Simulation summary

Q: What does r²SCAN give for Hf2ReIr (Fm-3m)?
A: The formation enthalpy is -0.81 eV/atom.

Q: What does r²SCANh give for PtSb32O47 (P1)?
A: The calculated band gap is 2.49 eV.

Task: estimate the r²SCAN+U result for Fe2SiO4 (Pnma).
Answer: saturation magnetization 0.00 T and energy of the lowest non-ferromagnetic order relative to the ferromagnetic state -15 meV per magnetic atom

Q: What does r²SCAN give for ZrTaSi2PS (P21/m)?
A: The calculated band gap is 0.00 eV.

Q: What does r²SCAN+U give for V3La4SiO16 (P-4m2, #115) (remark: the magnetic order is undecided)?
A: The largest local moment is 0.19 μB, the saturation magnetization is 0.03 T and the energy of the lowest non-ferromagnetic order relative to the ferromagnetic state is 0.0 meV per magnetic atom.

Task: estimate the rev-vdW-DF2 result for the tin arsenide Sn2As (R-3m, #166).
Answer: formation enthalpy -0.02 eV/atom

Task: estimate the r²SCANh result for Sc15Zn7YRaO32 (R3m, #160).
Answer: crystal density 4.69 g/cc

Task: estimate the r²SCAN+rVV10 result for the magnesium cadmium selenide Mg2Cd3Se5 (I-4m2, #119).
Answer: formation enthalpy -1.01 eV/atom